Calculated properties

We ran r²SCAN with semicore states on an In atom (bonded to 5 O at 2.07 to 2.21 Å) in low-density amorphous InGaZnO4 (5.53 g/cm³) (non-defective cell, melt-quench realization 3) (remark: such values missed their lab check, which had only other elements; a learned potential made the glass) and found that its ¹¹⁵In NMR quadrupolar coupling parameter C_Q is 331 MHz.